Computed values

Crystal; System; Theory; Centre-to-ligand Sr–O distance [Å]; Bond angle ∠(O–Sr–O) [deg]
gaseous Sr(O2CH)⁺; singlet, cation of: (formato)strontium; ωB97X-D3(BJ); 2.315; 57